{"formula": "AlV2Ti3", "sg": "Cmmm, no. 65", "xc": "PBEsol", "remark": "doubtful: the cell and its end members may not have kept one structure", "energy of mixing from V5Al and Ti5Al in the Cmmm structure [meV/atom]": 57.14}
{"formula": "AlV3Ti2", "sg": "Amm2, no. 38", "xc": "PET-MAD-S 1.6 (machine-learned potential)", "remark": "doubtful: the cell and its end members may not have kept one structure", "energy of mixing from V5Al and Ti5Al in the Cmmm structure [meV/atom]": 40.16}